{"compound": "MoSSe", "system": "sheet", "method": "HSEsol", "remark": "doubtful", "E_vac − E_CBM [eV]": 3.5}